Calculations on Al4SnSiSe2 in I-4 with B3LYP (remark: doubtful: it includes the strain energy of another functional's geometry) yield an E$_{mix}$ (ref. Al$_{2}$SiSe and Al$_{2}$SnSe, both I$\bar{4}$2d) of 12.84 meV/atom.